Simulation summary

Within DFT-r2SCAN, YGd3O6 (R-3, rhombohedral) is found to have a highest magnetic moment on any atom of 6.84 Bohr magnetons, a saturation magnetic polarisation J_s of 0.00 T and an energy by which FM order is favored over the best competing order of -4 meV per magnetic atom.

Within r²SCANh, NiMo17N36 (R3m) (remark: the magnetic order is undecided) is found to have a highest magnetic moment on any atom of 1.59 Bohr magnetons and a saturation magnetic polarisation J_s of 0.09 T.

Within DFT-r2SCAN, Pd7Fe5 (C2/m, monoclinic) is found to have a highest magnetic moment on any atom of 3.42 Bohr magnetons, a saturation magnetic polarisation J_s of 1.23 T, a spin polarization ratio at the Fermi energy (absolute value) of 61 % and an energy by which FM order is favored over the best competing order of 29 meV per magnetic atom.

Within DFT-r2SCAN, FeCo2Ga3 (P4/mmm) is found to have a highest magnetic moment on any atom of 2.36 Bohr magnetons, a saturation magnetic polarisation J_s of 0.00 T, a spin polarization ratio at the Fermi energy (absolute value) of 0.00 % and an energy by which FM order is favored over the best competing order of -26 meV per magnetic atom.

Within DFT-r2SCAN, Mn11Cu7O24 (P1, triclinic) (remark: the magnetic order is undecided) is found to have a highest magnetic moment on any atom of 3.33 Bohr magnetons, a saturation magnetic polarisation J_s of 0.16 T and an energy by which FM order is favored over the best competing order of -15 meV per magnetic atom.

Within DFT-r2SCAN, SrCuZn(PO4)2 (P-1) (remark: the magnetic order is undecided) is found to have a highest magnetic moment on any atom of 0.71 Bohr magnetons, a saturation magnetic polarisation J_s of 0.00 T and an energy by which FM order is favored over the best competing order of 0.0 meV per magnetic atom.

Ru7Pu4Ge6 (Im-3m, cubic) was studied in DFT-r2SCAN, where its highest magnetic moment on any atom equals 4.41 Bohr magnetons, its saturation magnetic polarisation J_s equals 0.68 T, its spin polarization ratio at the Fermi energy (absolute value) equals 11 % and its energy by which FM order is favored over the best competing order equals 24 meV per magnetic atom.

Within DFT-r2SCAN, Co4Mn3Ge (I4/mmm, tetragonal) is found to have a highest magnetic moment on any atom of 3.09 Bohr magnetons, a saturation magnetic polarisation J_s of 1.65 T, a spin polarization ratio at the Fermi energy (absolute value) of 91 % and an energy by which FM order is favored over the best competing order of 105 meV per magnetic atom.